First-principles data

GaAs (gallium monoarsenide), Si_As-V_Ga pair, charge -1, spin 1/2, about Cs symmetry, nucleus: As with 4 Ga at 2.45 to 2.47 Å, 4.0 Å from the atom with the most spin
functional: HSE06
remark: this charge is never the stable one
eQV_zz/h at the ⁷⁵As nucleus: 15.1 MHz
nuclear quadrupole coupling asymmetry η: 0.05
integrated spin magnetization in the atom's Voronoi volume: 0.039 electrons
s-orbital spin population in the atom's PAW sphere: 0.002 electrons
spin-up minus spin-down p occupation in the atom's PAW sphere: 0.021 electrons